hybrid DFT (HSE06) gives a Cr–Al defect pair (Cr<sub>i</sub>–Al<sub>Si</sub>) in elemental silicon (charge +1, spin 2, about Cs symmetry, nucleus: Si with 4 Si at 2.33 to 2.41 Å and 1 Cr at 2.55 Å, 2.55 Å from the atom with the most spin) (remark: the isotropic part lacks core polarization) a principal ²⁹Si hyperfine value (smallest in size) of 7.46 MHz, a principal ²⁹Si hyperfine value (middle in size) of 8.75 MHz and a principal ²⁹Si hyperfine value (largest in size) of 10.2 MHz.
hybrid DFT (HSE06) predicts that interstitial W in 4H-SiC (P63mc) (4H polytype, charge +1, spin 1/2, about C3v symmetry, nucleus: Si with 4 C at 1.88 to 1.89 Å, 3.67 Å from the atom with the most spin, mean of 3 alike) (remark: the isotropic part lacks core polarization) has a principal ²⁹Si hyperfine value (smallest in size) of -12.7 MHz, a principal ²⁹Si hyperfine value (middle in size) of -12.9 MHz and a principal ²⁹Si hyperfine value (largest in size) of -16.4 MHz.
hybrid DFT (HSE06) gives C on N's site next to a vacancy of N in beta-Si3N4 (P63/m) (charge +1, spin 1/2, on the N site with 3 Si at a mean 1.74 Å and the N site with 3 Si at a mean 1.74 Å, about C1 symmetry, nucleus: Si with 3 N at 1.73 to 1.75 Å and 1 C at 1.82 Å, 1.82 Å from the atom with the most spin) (remark: this charge is never the stable one; the isotropic part lacks core polarization) a principal ²⁹Si hyperfine value (smallest in size) of 33.2 MHz, a principal ²⁹Si hyperfine value (middle in size) of 35.6 MHz and a principal ²⁹Si hyperfine value (largest in size) of 37.2 MHz.
hybrid DFT (HSE06) gives an interstitial Au atom (Au<sub>i</sub>) in alpha-quartz silicon(IV) oxide (No. 154) (charge +2, spin 1/2, about C2 symmetry, nucleus: Si with 4 O at 1.57 to 1.70 Å, 2.91 Å from the atom with the most spin, mean of 2 alike) (remark: the isotropic part lacks core polarization) a principal ²⁹Si hyperfine value (smallest in size) of 3.43 MHz, a principal ²⁹Si hyperfine value (middle in size) of 3.80 MHz and a principal ²⁹Si hyperfine value (largest in size) of 4.79 MHz.